Computed values

Q: What does DFT (r2SCAN) give for Cu6BiSbSe8 [Amm2] (+2.4% biaxial strain in the (001) plane) (remark: doubtful: the average over energy may be far from the value at the Fermi level itself, and can even change the other way)?
A: The DOS near E_F (about ±0.4 eV) is 0.558 states/eV per atom.

Task: estimate the hybrid DFT (HSE06) result for La2Ir3CuGa4 [P-4m2] (-1% biaxial strain in the (110) plane) (remark: doubtful).
Answer: strain energy per atom 1.030 meV/atom

Q: What does HSE06+D3 give for Xe [#229]?
A: The density is 2.994 g/cm³, the average nearest-neighbor distance is 4.556 angstrom, the cell parameter a is 5.261 angstrom and the minimum nearest-neighbour distance for Xe is 4.556 angstrom.
As measured, Xe (fcc, Fm-3m) has a density of 3.54 g/cm³.

Q: What does DFT (PBEsol) give for CrFeIr2 [#47]?
A: The magnetic moment per atom is 0.49 μ_B/atom.

Q: What does r2SCAN+rVV10 give for FeCo4Ga5 [#123]?
A: The magnetic moment per atom is 0.41 μ_B/atom.

Q: What does SevenNet-l3i5 (machine-learned potential) give for Sn5STe4 [R3m]?
A: The VRH shear modulus G is 9.87 GPa, the Young's modulus (Voigt–Reuss–Hill average) is 26.99 GPa, the elastic modulus C11 is 61.96 GPa, the elastic modulus C12 is 25.35 GPa, the elastic modulus C13 is 26.57 GPa and the elastic modulus C33 is 36.26 GPa.

Task: estimate the rev-vdW-DF2 result for PtNO2F6 [Cmmm] (at 4 GPa).
Answer: volume 11.5 Å³ per atom

Task: estimate the MACE-MPA-0+D3(BJ) (machine-learned potential) result for Mg4MnCd3S4Te4 [#8].
Answer: volume 28.1 Å³ per atom

Q: What does MS-PBEl give for Pt4S [P-421c]?
A: The volume is 14.9 Å³ per atom.

Task: estimate the DFT (PBEsol) result for ZrS2 [#29] (remark: doubtful).
Answer: ε_∞ (isotropic average) 13.46 and static refractive index n(0) averaged over directions 3.669
In experiments on ZrS2 (P-3m1), the electronic permittivity is 9.23 (in the basal plane, infrared reflectivity) and the refractive index is 1.74 (at 589 nm, least principal value).

Q: What does PBEsol+DMFT give for Mn2Fe3Co2Ni3 [#123]?
A: The highest long-lived on-site d-electron moment in the paramagnetic (PM) phase is 1.982 Bohr magnetons and the instantaneous d-shell moment (maximum over sites) is 2.458 Bohr magnetons.

Task: estimate the r2SCANh result for YScO3 [#31].
Answer: calculated E_g^dir 3.634 eV